Within r²SCAN, Ti2GeSe(001) in Pmma (remark: on the Ge side of (001), next to Ti) is found to have a barrier to splitting adsorbed H2 in r2SCAN of 0.27 eV and a transition-state energy for splitting H2 in r2SCAN of -0.05 eV.
Within r²SCAN, Ru3Ge4As3(211) in Im-3m (remark: on (211), next to Ru) is found to have a barrier to splitting adsorbed H2 in r2SCAN of 0.15 eV, a transition-state energy for splitting H2 in r2SCAN of -0.39 eV and an energy of H2's fragments side by side in r2SCAN of -0.39 eV.
Ga4Se3S(11-20) in P63mc was studied in r²SCAN (remark: on (11−20), next to Ga and Se), where its barrier to splitting adsorbed H2 in r2SCAN equals 0.53 eV and its energy of H2's fragments side by side in r2SCAN equals -0.37 eV.
CdCu2Rh2Mg3Sb4(001) in P-4m2 was studied in r²SCAN (remark: on the first side of (001), next to Cu), where its barrier to splitting adsorbed H2 in r2SCAN equals 0.63 eV, its barrier to splitting gaseous H2 in r2SCAN equals 0.49 eV and its transition-state energy for splitting H2 in r2SCAN equals 0.49 eV.
Within r²SCAN, GaInPtYb(112) in Pnma (remark: on (112), next to Pt) is found to have a barrier to splitting adsorbed H2 in r2SCAN of 0.05 eV and a transition-state energy for splitting H2 in r2SCAN of -0.10 eV.
Within r²SCAN, layered perovskite distrontium ruthenate(001) (remark: on (001), next to O and Sr) is found to have a barrier to splitting adsorbed H2 in r2SCAN of 0.27 eV, a barrier to splitting gaseous H2 in r2SCAN of 0.1 eV, an energy of H2's fragments side by side in r2SCAN of 0.09 eV and a transition-state energy for splitting H2 in r2SCAN of 0.10 eV.
Pd6Ge2Te(011) in Pnma was studied in r²SCAN (remark: on (011), next to Pd), where its barrier to splitting adsorbed H2 in r2SCAN equals 0.39 eV, its barrier to splitting gaseous H2 in r2SCAN equals 0.09 eV, its energy of H2's fragments side by side in r2SCAN equals 0.03 eV and its transition-state energy for splitting H2 in r2SCAN equals 0.09 eV.
Within r²SCAN, Ga3Mo3Si2As(20-1) in C2 (remark: on (20−1), next to Mo) is found to have a barrier to splitting adsorbed H2 in r2SCAN of 0.15 eV, a transition-state energy for splitting H2 in r2SCAN of -0.51 eV and an energy of H2's fragments side by side in r2SCAN of -0.71 eV.
Within r²SCAN, SnSrK2O4(100) in I-4 (remark: on (100), next to K, O and Sr) is found to have a barrier to splitting adsorbed H2 in r2SCAN of 0.09 eV, a transition-state energy for splitting H2 in r2SCAN of -0.09 eV and an energy of H2's fragments side by side in r2SCAN of -0.27 eV.
Within r²SCAN, the (131) surface of YGe3 in Cmcm (remark: on (131), next to Ge and Y) is found to have a barrier to splitting adsorbed H2 in r2SCAN of 0.64 eV, a barrier to splitting gaseous H2 in r2SCAN of 0.43 eV, an energy of H2's fragments side by side in r2SCAN of 0.02 eV and a transition-state energy for splitting H2 in r2SCAN of 0.43 eV.
The (110) surface of NbGaGe in Fdd2 was studied in r²SCAN (remark: on (110), next to Nb), where its barrier to splitting adsorbed H2 in r2SCAN equals 0.24 eV and its transition-state energy for splitting H2 in r2SCAN equals -0.21 eV.
The (120) surface of Pd4InAl in Pmn21 was studied in r²SCAN (remark: on (120), next to Pd), where its barrier to splitting adsorbed H2 in r2SCAN equals 0.08 eV, its energy of H2's fragments side by side in r2SCAN equals -0.80 eV and its transition-state energy for splitting H2 in r2SCAN equals -0.19 eV.
Within r²SCAN, half-Heusler titanium cobalt antimonide(110) (remark: on (110), next to Co and Ti) is found to have a barrier to splitting adsorbed H2 in r2SCAN of 0.00 eV.
Within r²SCAN, GaNi2O4(100) in Fd-3m (remark: on the Ga side of (100), next to Ni and O) is found to have a barrier to splitting adsorbed H2 in r2SCAN of 0.74 eV, a barrier to splitting gaseous H2 in r2SCAN of 0.63 eV and a transition-state energy for splitting H2 in r2SCAN of 0.63 eV.
Within r²SCAN, HfY13Ge7Se7(010) in C2 (remark: on the first side of (010), next to Ge and Hf) is found to have a barrier to splitting adsorbed H2 in r2SCAN of 0.34 eV, an energy of H2's fragments side by side in r2SCAN of -0.07 eV and a transition-state energy for splitting H2 in r2SCAN of -0.02 eV.
The (0001) surface of Ba7Ta6O21 in R-3m was studied in r²SCAN (remark: on the first side of (0001), next to Ba, O and Ta), where its barrier to splitting adsorbed H2 in r2SCAN equals 2.13 eV, its barrier to splitting gaseous H2 in r2SCAN equals 2.02 eV and its transition-state energy for splitting H2 in r2SCAN equals 2.02 eV.